Q: What does r2SCAN ΔSCF on r2SCAN+rVV10 geometries give for an O atom (in NO; bonded to N, and to Si of the surface) of reacted NO (turned into CH3NO (with CH3 from the slab, on Si)) on amorphous SiO2 with 4.1 Si-CH3 per nm² (coverage 0.69 per nm²) (remark: not checked against measurements; one small patch, and a learned potential made the glass; other products may be lower)?
A: The O 1s binding energy shift relative to O bonded to 2 H in gas-phase H₂O is -1.62 eV, the O 1s initial-state shift vs. O bound to 2 H in H₂O(g) is 1.12 eV and the final-state contribution to the O 1s core-level shift relative to O bonded to 2 H in gas-phase H₂O is -2.74 eV.

Q: What does HSE06 on r2SCAN geometries give for an O atom (neighbours Ga at 1.84 Å (which has 4 O), Ga at 1.91 Å (3 O), Zn at 1.98 Å (4 O); 2.77 Å from the defect) at an O vacancy holding one H (charge 0; as H on metal; the missing O was bonded to 2 Ga and 1 Zn; nearest metals Ga at 1.8 Å, Ga at 1.8 Å, Zn at 2.2 Å, Ga at 3.0 Å and Zn at 3.1 Å) in amorphous Ga-Zn oxide (Ga:Zn = 2:1) (remark: not checked against measurements; a learned potential made the glass; this form is never the stable one in HSE06)?
A: The isotropic component of the ¹⁷O hyperfine tensor is -76.0 MHz, the ¹⁷O hyperfine tensor eigenvalue closest to zero is -65.3 MHz, the ¹⁷O hyperfine coupling Ayy (intermediate-magnitude principal value) is -65.6 MHz and the principal ¹⁷O HFCC (largest in magnitude) is -97.1 MHz.